| Crystal | Symmetry | Method | Result |
|---|---|---|---|
| trigonal magnesium arsenide | - | DFT-r2SCAN | high-frequency dielectric constant ε∞ (r2SCAN) 8.89 |
| RhLuH3 | Pm-3m, no. 221 | DFT-PBE | magnetic moment per atom 0.00 μ_B/atom |
| Bi2KO2F3 | I4/mmm, no. 139 | DFT-r2SCAN | E_form -2.17 eV/atom |
| Cd4Zr3Sc | Im-3m, no. 229 | DFT-r2SCAN | crystallographic density Dx 7.37 g cm⁻³; energy relative to competing phases 40 meV/atom; cohesion energy 3.32 eV/atom; D(EF) 0.47 per eV per atom |
| ScRu2Al | Fm-3m | DFT-PBEsol | PBEsol temperature derivative of pressure at constant volume and 300 K 5.00 MPa/K |
| WZn2BaN4 | I-42m, no. 121 | DFT (LDA) | E_form -0.64 eV/atom |
| RuMg2H4 | Cmcm, no. 63 | DFT-r2SCAN | crystallographic density Dx 3.64 g cm⁻³; energy relative to competing phases -36 meV/atom |
| YTeCl | P2_1/m, no. 11 | r²SCAN+D4 | magnetic moment per atom 0.00 μ_B/atom |
| RbCaIrH6 | P63mc | r²SCAN, of the electrons alone, at long wavelengths | refractive index (RI) 1.817; birefringence 0.141 |
| SnMgP2Se6 | P-1, no. 2 | DFT-r2SCAN | magnetic moment per atom 0.00 μ_B/atom |
| IrBaRbH6 | R-3m, no. 166 | DFT-r2SCAN | average volume per atom 15.4 Å^3/atom |
| ReWTe2 | Cm, no. 8 | r²SCAN+rVV10 | magnetic moment per atom 0.00 μ_B/atom |
| TlTh2Sb | R-3m, no. 166 | DFT (LDA) | magnetic moment per atom 0.00 μ_B/atom |
| TlK2Sb2 | Pnma, no. 62 | DFT-r2SCAN | magnetic moment per atom 0.00 μ_B/atom |
| Zn2CsSb2 | I4/mmm, no. 139 | DFT-r2SCAN | E_form -0.36 eV/atom |
| hcp technetium | P6_3/mmc, no. 194 | r²SCAN+rVV10 | E_form 0.00 eV/atom |